Simulation summary

r²SCAN+rVV10 run on monoclinic BaSe2O5 (space group C2/c, No. 15), sheet, 1 layer (remark: doubtful: it includes the strain energy of another functional's geometry) finished: formation energy from the elements = -1.56 eV atom⁻¹
r²SCAN run on tetragonal NbTaAg2O6 (space group P4/mmm, No. 123) finished: mixing energy relative to AgTaO3 and AgNbO3 in the Pm-3m structure = 0.323 meV per atom
MVS run on tetragonal AgRaLiAs2(1 0 0) surface (space group I-4m2, No. 119), 6.9 Å film finished: DOS within ~0.2 eV of E_F = 0.204 states/eV per atom
r²SCAN run on tetragonal Ga4InCu3Ca2 (space group P-4m2, No. 115), neutral Ga antisite on the Ca site (Ga_Ca), 30-atom cell, from the pure elements finished: ΔE_f = 2.19 eV
r²SCAN run on monoclinic AgCsS3(0 0 1) surface (space group C2/c, No. 15), 10.3 Å film finished: mean distance to the closest neighbouring atom = 2.427 Å, film thickness measured between the outermost atomic centers = 9.574 Å, separation of the closest pair of atoms = 2.074 Å
LDA run on BaCuSn (space group P-6m2), Co substituting for Cu, 1 in 8 (remark: doubtful: it includes the strain energy of another functional's geometry) finished: substitutional energy = 0.84 eV
HSEsol run on cubic CrNaCs2F6(1 1 0) surface (space group Fm-3m, No. 225), 9.2 Å film finished: net magnetic moment μ = 0.30 μB/atom
r²SCAN run on Ag4TeO4S (space group P213), Bi substituting for S, 1 in 4 finished: unit-cell parameter a = 8.824 Å, average distance from the impurity site to the 4 nearest atoms = 2.014 Å, ΔV/V (per-atom volumes) = 2.911 %